Formula	Space group	Case	Functional	Result
Sr3CrSe5	P63/mcm	-	DFT-r2SCAN	volume 25 Å³ per atom
Sb₃O₄F	P2/c	(110) surface	DFT-r2SCAN	surface energy 0.2 J/m²
GdCr3(BO3)4	R32	-	r2SCAN+U	density 4.66 g/cm³; energy above competing phases 9 meV/atom
AlNi₂Ge₃	C222₁	-	DFT-r2SCAN	volume 14 Å³ per atom